Computed values

Task: estimate the CHGNet 0.3.0 (machine-learned potential) result for GeTe (P63mc).
Answer: energy relative to the rocksalt structure 122.6 meV/atom

Q: What does GGA-PBEsol give for sodalite-type MgO?
A: The energy relative to the rocksalt structure is 200.2 meV/atom.

Task: estimate the r²SCAN result for GeS (F-43m, #216) (remark: doubtful: it includes the strain energy of another functional's geometry).
Answer: energy relative to the rocksalt structure 314.6 meV/atom

Q: What does rVV10 give for PbSe (I4/mmm, #139)?
A: The energy relative to the rocksalt structure is 1.09 meV/atom.

Task: estimate the GGA-PBEsol result for rock-salt AgCl (input structure in space group P21/m).
Answer: energy relative to the rocksalt structure 0.23 meV/atom

Q: What does GGA-PBE give for delta′-NbN (P63/mmc, #194) (remark: doubtful: it includes the strain energy of another functional's geometry)?
A: The energy relative to the rocksalt structure is -158.9 meV/atom.